First-principles data

r2SCAN meta-GGA run on Ti₂NiPt (space group Pmmn) finished: elastic constant (C44) = 90.1 GPa, elastic constant (C55) = 11.5 GPa, elastic constant (C66) = 105 GPa
r2SCAN meta-GGA run on BaY4Zn5 (space group P4/mmm) finished: elastic constant (C11) = 82.7 GPa, elastic constant (C12) = 36.3 GPa, elastic constant (C13) = 39.7 GPa, elastic constant (C33) = 84.6 GPa, elastic constant (C44) = 34.9 GPa, elastic constant (C66) = 43.3 GPa
r2SCAN meta-GGA run on Ca₂Pd₄InAs₃ (space group P4̄m2) finished: elastic constant (C11) = 119 GPa, elastic constant (C12) = 68.1 GPa, elastic constant (C13) = 90.1 GPa, elastic constant (C33) = 147 GPa, elastic constant (C44) = 28.3 GPa, elastic constant (C66) = 29.8 GPa
r2SCAN meta-GGA run on BiCrO₄Cl (space group C2/m) (remark: elastically unstable) finished: elastic constant (C11) = 81.1 GPa, elastic constant (C12) = 16.3 GPa, elastic constant (C13) = 29.0 GPa, elastic constant (C22) = 155 GPa, elastic constant (C23) = 20.5 GPa, elastic constant (C33) = 96.6 GPa
r2SCAN meta-GGA run on Ca₅ZnO₆ (space group C2/m) finished: elastic constant (C11) = 225 GPa, elastic constant (C12) = 78.1 GPa, elastic constant (C13) = 71.8 GPa, elastic constant (C22) = 220 GPa, elastic constant (C23) = 71.6 GPa, elastic constant (C33) = 229 GPa
r2SCAN meta-GGA run on Sr₂Cu₃Zn (space group Fmmm) finished: elastic constant (C11) = 56.4 GPa, elastic constant (C12) = 32.0 GPa, elastic constant (C13) = 32.9 GPa, elastic constant (C22) = 84.5 GPa, elastic constant (C23) = 43.2 GPa, elastic constant (C33) = 84.4 GPa
r²SCAN+U run on Ga₂VO₄ (space group Imma) finished: elastic constant (C44) = 91.6 GPa, elastic constant (C55) = 88.9 GPa, elastic constant (C66) = 65.7 GPa
r2SCAN meta-GGA run on Li5NbO5 (space group C2/c) finished: elastic constant (C46) = 14.1 GPa
r2SCAN meta-GGA run on Ta6Nb5Ir (space group Immm) finished: elastic constant (C44) = 58.2 GPa, elastic constant (C55) = 68.5 GPa, elastic constant (C66) = 55.7 GPa
r2SCAN meta-GGA run on LaRuGa₆ (space group P4/mmm) finished: elastic constant (C11) = 146 GPa, elastic constant (C12) = 56.8 GPa, elastic constant (C13) = 70.8 GPa, elastic constant (C33) = 137 GPa, elastic constant (C44) = 36.1 GPa, elastic constant (C66) = 39.6 GPa
r2SCAN meta-GGA run on Ca₄ZrN₄ (space group P1̄) finished: elastic constant (C24) = -5.1 GPa, elastic constant (C25) = -1.5 GPa, elastic constant (C26) = 1.6 GPa, elastic constant (C34) = -6.8 GPa, elastic constant (C35) = 5.6 GPa, elastic constant (C36) = 11.4 GPa
r2SCAN meta-GGA run on Rb₂GeSi₃O₉ (space group P6₃/m) finished: elastic constant (C11) = 169 GPa, elastic constant (C12) = 32.4 GPa, elastic constant (C13) = 57.3 GPa, elastic constant (C33) = 237 GPa, elastic constant (C44) = 50.2 GPa
r2SCAN meta-GGA run on YAsO₃ (space group P2₁/m) (remark: elastically unstable) finished: elastic constant (C11) = 203 GPa, elastic constant (C12) = 46.0 GPa, elastic constant (C13) = 89.3 GPa, elastic constant (C22) = 198 GPa, elastic constant (C23) = 64.8 GPa, elastic constant (C33) = 225 GPa
r2SCAN meta-GGA run on AgS2O7 (space group P-1) finished: elastic constant (C44) = 14.4 GPa, elastic constant (C55) = 21.0 GPa, elastic constant (C66) = 11.8 GPa, elastic constant (C14) = 5.3 GPa, elastic constant (C15) = 1.7 GPa, elastic constant (C16) = -6.0 GPa
r2SCAN meta-GGA run on CrCoRuGa (space group F4̄3m) finished: elastic constant (C11) = 304 GPa, elastic constant (C12) = 150 GPa, elastic constant (C44) = 144 GPa
r2SCAN meta-GGA run on BaBi₂O₆ (space group P3̄1m) finished: elastic constant (C11) = 161 GPa, elastic constant (C12) = 87.0 GPa, elastic constant (C13) = 44.4 GPa, elastic constant (C33) = 81.6 GPa, elastic constant (C44) = 29.9 GPa, elastic constant (C15) = 12.4 GPa
r2SCAN meta-GGA run on PdAu₇ (space group Fm3̄m) finished: elastic constant (C11) = 178 GPa, elastic constant (C12) = 148 GPa, elastic constant (C44) = 35.6 GPa
r²SCAN+rVV10 run on KGaSe₂ (space group C2/c) finished: elastic constant (C11) = 48.2 GPa, elastic constant (C12) = 25.9 GPa, elastic constant (C13) = 19.0 GPa, elastic constant (C22) = 48.1 GPa, elastic constant (C23) = 18.9 GPa, elastic constant (C33) = 47.9 GPa
r2SCAN meta-GGA run on Sc₈Ni₂Ag (space group C2/m) finished: elastic constant (C44) = 33.5 GPa, elastic constant (C55) = 27.2 GPa, elastic constant (C66) = 17.0 GPa, elastic constant (C15) = -4.2 GPa, elastic constant (C25) = 6.8 GPa, elastic constant (C35) = 3.5 GPa
r2SCAN meta-GGA run on Ba₄CuAu₃ (space group Pmm2) finished: elastic constant (C11) = 48.0 GPa, elastic constant (C12) = 26.6 GPa, elastic constant (C13) = 19.4 GPa, elastic constant (C22) = 46.6 GPa, elastic constant (C23) = 22.8 GPa, elastic constant (C33) = 35.5 GPa
r2SCAN meta-GGA run on ZrAlSb₂ (space group Amm2) finished: elastic constant (C11) = 141 GPa, elastic constant (C12) = 69.1 GPa, elastic constant (C13) = 51.4 GPa, elastic constant (C22) = 152 GPa, elastic constant (C23) = 26.7 GPa, elastic constant (C33) = 151 GPa
r2SCAN meta-GGA run on Ca5Si2O8(CO3) (space group P21/c) finished: elastic constant (C46) = -2.0 GPa
r²SCAN+rVV10 run on C₃H₄AgN₃ (space group Pna2₁) finished: elastic constant (C44) = 5.8 GPa, elastic constant (C55) = 5.6 GPa, elastic constant (C66) = 9.6 GPa
r2SCAN meta-GGA run on Sr₂YPtO₆ (space group P2₁/c) finished: elastic constant (C11) = 218 GPa, elastic constant (C12) = 131 GPa, elastic constant (C13) = 105 GPa, elastic constant (C22) = 219 GPa, elastic constant (C23) = 88.6 GPa, elastic constant (C33) = 259 GPa
r2SCAN meta-GGA run on HfZrTiPd₄As₄ (space group Pm) finished: elastic constant (C11) = 171 GPa, elastic constant (C12) = 105 GPa, elastic constant (C13) = 95.4 GPa, elastic constant (C22) = 197 GPa, elastic constant (C23) = 117 GPa, elastic constant (C33) = 247 GPa
r2SCAN meta-GGA run on AgCuGeSe₃ (space group Cc) finished: elastic constant (C44) = 16.3 GPa, elastic constant (C55) = 19.4 GPa, elastic constant (C66) = 21.8 GPa, elastic constant (C15) = 6.7 GPa, elastic constant (C25) = -10.3 GPa, elastic constant (C35) = -0.7 GPa
r2SCAN meta-GGA run on Ti₅NbIr₆ (space group Immm) finished: elastic constant (C11) = 365 GPa, elastic constant (C12) = 173 GPa, elastic constant (C13) = 201 GPa, elastic constant (C22) = 411 GPa, elastic constant (C23) = 186 GPa, elastic constant (C33) = 357 GPa
r²SCAN+rVV10 run on C₂₀H₂₈S₄ (space group P1̄) finished: elastic constant (C44) = 7.1 GPa, elastic constant (C55) = 7.5 GPa, elastic constant (C66) = 6.0 GPa, elastic constant (C14) = -3.9 GPa, elastic constant (C15) = 3.7 GPa, elastic constant (C16) = -2.6 GPa
r2SCAN meta-GGA run on ScZrCoSi₂ (space group C2/m) finished: elastic constant (C11) = 278 GPa, elastic constant (C12) = 97.9 GPa, elastic constant (C13) = 68.4 GPa, elastic constant (C22) = 246 GPa, elastic constant (C23) = 73.8 GPa, elastic constant (C33) = 279 GPa
r2SCAN meta-GGA run on Sc3Ag2Zn (space group P-3m1) finished: elastic constant (C11) = 149 GPa, elastic constant (C12) = 61.5 GPa, elastic constant (C13) = 50.0 GPa, elastic constant (C33) = 160 GPa, elastic constant (C44) = 34.1 GPa, elastic constant (C14) = -15.5 GPa
r2SCAN meta-GGA run on Sr₄Mg₃Pd₂ (space group C2/m) finished: elastic constant (C46) = -3.5 GPa
r2SCAN meta-GGA run on CsS₂O₄ (space group P2₁/c) finished: elastic constant (C46) = 1.5 GPa